We ran PBE on the (110) face of rock-salt LaAs (space group Fm-3m) (15.3 Å thick) and found that its electronic DOS in a window of about ±0.2 eV centered on the Fermi energy is 0.262 states/eV per atom. We ran r2SCAN on the (11-20) face of hexagonal TiW2CN2 (space group P-6m2) (7.2 Å thick) and found that its electronic DOS in a window of about ±0.2 eV centered on the Fermi energy is 0.521 states/eV per atom. When the (10-10) face of NiAs-type MoN (10.0 Å thick) is calculated with optB88-vdW, the electronic DOS in a window of about ±0.2 eV centered on the Fermi energy is 0.746 states/eV per atom. We ran RPBE on NbSi2C3 (space group P3m1) and found that its electronic DOS in a window of about ±0.2 eV centered on the Fermi energy is 0.491 states/eV per atom.